Computed values

interstitial carbon close to the interface of SiO2 with the (1-100) face of 4H-SiC, 1.0 Å into the amorphous SiO2 from interface 2, bonded to 1 C + 1 O at charge +2, bonded to 1 C + 1 O + 1 Si at charge -2 by HSE06 (remark: one site in one model; a metastable level; includes a wider rearrangement of the stack; the defect moves or rebonds away from this site; not converged with the cell's size; this method missed its lab check; includes rebonding) -> vertical transition level for charge +1 to 0 above the VBM of 4H-SiC 2.58 eV, E_rel (q: +1 → 0, after the vertical transition) 2.57 eV, configuration coordinate displacement ΔQ for the +1/0 transition 14.3 amu^½ Å